Simulation summary

| crystal | case | method | remark | ¹⁷⁷Hf isotropic hyperfine parameter a$_{iso}$ [MHz] | axial part (A∥ − A$_{iso}$)/2 of the ¹⁷⁷Hf hyperfine tensor [MHz] |
|---|---|---|---|---|---|
| m-HfO$_{2}$ | niobium substitutional on hafnium next to a zirconium substitutional on hafnium (NbHf–ZrHf), charge -1, spin 1, about C1 symmetry, nucleus: Hf with 7 O at 2.06 to 2.25 Å, 3.39 Å from the atom with the most spin | DD-PBE0 on HSE06 geometries | hardly checked against measurements for such a metal; the isotropic part lacks core polarization | 6.31 | -0.16 |